Calculated properties

crystal; space group; case; functional; static k value
rhombohedral AlGaN₂; #160; (0001) plane strained biaxially by -1.6%; r2SCAN; 8.6